| Formula | Symmetry | System | Functional | Remark | Total mass-weighted distortion ΔQ (+1/0) [amu^½ Å] | Largest atomic displacement between the +1 and 0 charge states [Å] |
|---|---|---|---|---|---|---|
| alpha-Al2O3 | R-3c | Na at the Al position, net spin 3 μB at charge +1 and 2 μB at charge 0 | HSE06 | the spin is unsure | 1.53 | 0.14 |